Within r2SCAN meta-GGA, glassy Ge₃₆Se₃₄Te₃₀ (remark: a learned potential made the glass) is found to have an ε(0) of 17.7.
Within r2SCAN meta-GGA, glassy Ta₂O₅-TiO₂ (molar ratio 33.3:66.7) (remark: a learned potential made the glass) is found to have an ε(0) of 24.9.
Within r2SCAN meta-GGA, glassy Se₆₉Ge₃₁ (remark: a learned potential made the glass) is found to have an ε(0) of 8.20.
Within r2SCAN meta-GGA, glassy WO₃/SiO₂-doped ZnO (17 mol% WO₃ and 5 mol% SiO₂) (remark: a learned potential made the glass) is found to have an ε(0) of 12.8.
glassy Al₀.₅Si₀.₂₈Y₀.₂₂ON₀.₄₃ was studied in r2SCAN meta-GGA (remark: a learned potential made the glass), where its ε(0) equals 10.6.
amorphous Ge44Hf25Zr20Si11 oxide was studied in r2SCAN meta-GGA (remark: a learned potential made the glass), where its ε(0) equals 11.3.
Within r2SCAN meta-GGA, amorphous Ta55Ti45 oxide (remark: a learned potential made the glass) is found to have an ε(0) of 23.6.
Within r2SCAN meta-GGA, glassy Ta₂O₅-Al₂O₃-La₂O₃ (molar ratio 51:36:13) (remark: a learned potential made the glass) is found to have an ε(0) of 16.6.